Simulation summary

InSbS₃, 2D sheet; DFT-PBE; computed VBM–CBM gap: 1.0 eV
In₂SeS, 2D sheet; PW91; computed VBM–CBM gap: 1.5 eV
CdO (F4̄3m, no. 216); PBE+D3(BJ); bulk modulus B: 98 GPa; vs experiment: CdO (monteponite, Fm-3m): bulk modulus = 148 GPa (298 K, isothermal, K' fixed at 4)
CoB (Pnma, no. 62), uniaxially strained by +1% along [100]; DFT-PBE (remark: doubtful); density of states within about 0.2 eV of the Fermi energy: 0.201 states/eV per atom
NbVN₂ (Pmma, no. 51); MACE-MPA-0 (machine-learned potential); enthalpy of formation: -1.0 eV/atom
Li₂InCd (Fm3̄m, no. 225); DFT-PBEsol; volume per atom: 18 Å³ per atom
Pb2HgB2O6 (R-3m); MACE-MPA-0 (machine-learned potential); volume per atom: 14 Å³ per atom
Ag₄Cu₅Sn₂Sb (Cm, no. 8), (001) biaxial strain, ε = -3%; DFT-PBEsol; lattice constant a: 14.05 angstrom; lattice constant b: 3.979 angstrom; unit-cell edge length c: 7.836 angstrom; ρ: 9.760 g/cc; average nearest-neighbor distance: 2.705 angstrom; min. Sb–1NN distance: 2.672 angstrom
InGaP₂ (P3m1, no. 156), sheared by +3% between the [112̄0] and [11̄00] axes; DFT-PBEsol; min. optical phonon freq. at Γ (imag. as negative): 59.58 1/cm
Ru₄NiSi₁₀ (I4/m, no. 87), in the Co₄NiSi₁₀ lattice; DFT-PBE; computed VBM–CBM gap: 0.0 eV
SnGeSTe (Cm, no. 8), -3% strain along [010], no Poisson relaxation; PBE0@PBE; computed VBM–CBM gap: 1.0 eV
K₂AgAlCl₆ (Fm3̄m, no. 225), (001) biaxial strain, ε = -0.8%; DFT-PBEsol; electron effective mass: 0.31 m₀
LaCo₂Si (R3̄m, no. 166); PET-OMat-S (machine-learned potential) (remark: without LO-TO splitting); highest phonon wavenumber at q = 0 (without LO–TO splitting): 371 1/cm
WAl₂ (Fm3̄m, no. 225), in the TaAl₂ lattice; revTPSS; Fermi velocity averaged over the Fermi surface: 3.553 10⁵ m/s
BaSrTi2O6 (P4mm), -0.8% biaxial strain in the (001) plane; rigid-ion Morse (force field) (remark: doubtful); total energy per atom referenced to zero strain: 1.185 meV per atom; average in-plane stress (tensile positive): -1.934 GPa
Al3GaN4 (Pm-3m), at 12 GPa; DFT-PBEsol; lattice constant a: 4.037 angstrom; ρ: 5.217 g/cc; average nearest-neighbor distance: 2.018 angstrom; min. N–1NN distance: 2.018 angstrom; first-shell N bond distance (max.): 2.018 angstrom; volume change: -4.191 %
TiWO₅ (I4mm, no. 107); PET-OMAD-S+D3(BJ) (machine-learned potential) (remark: without LO-TO splitting); highest phonon wavenumber at q = 0 (without LO–TO splitting): 1023 1/cm
CoAgCu (P3m1, no. 156), (0001) biaxial strain, ε = -3%; DFT-PBEsol (remark: doubtful); relative change in the (0001) interplanar spacing: 2.268 %
AlB₇N₈ (Imm2, no. 44), external pressure of 6 GPa; DFT (LDA); computed VBM–CBM gap: 2.3 eV
HfRe2 (P63/mmc), +0.75% biaxial strain in the (0001) plane; DFT-r2SCAN; min. optical phonon freq. at Γ (imag. as negative): 71.40 1/cm
Tl3TaSe4 (I-43m); r2SCANh; computed minimum direct band gap: 2.848 eV
Al₄P₂AsSb (Pmm2, no. 25); PET-OMat-S (machine-learned potential); enthalpy of formation: -0.4 eV/atom
AuSbPF (P3m1, no. 156); PBEsol+D3(BJ); density of states within about 0.2 eV of the Fermi energy: 0.532 states/eV per atom; Fermi velocity averaged over the Fermi surface: 4.966 10⁵ m/s
Hg₂SnBr₆, 2D sheet; PBE+D3(BJ); computed minimum direct band gap: 1.847 eV